formula  symmetry  functional  remark  mixing energy relative to GaSnTe and AlSnTe in the R-3m structure [meV per atom]
ordered Al0.75Ga0.25SnTe  Pm  LDA  doubtful: it includes the strain energy of another functional's geometry  -1.330